Simulation summary

We ran HSE06 on Zn on Sn's site next to interstitial H in rutile SnO2 (P42/mnm) (charge 0, spin 1/2, about C1 symmetry, nucleus: Sn with 6 O at 2.01 to 2.07 Å, 4.72 Å from the atom with the most spin) (remark: the isotropic part lacks core polarization) and found that its isotropic ¹¹⁹Sn hyperfine coupling constant A_iso is 13.2 MHz and its anisotropic ¹¹⁹Sn hyperfine coupling constant b (A∥ = a + 2b) is 0.32 MHz.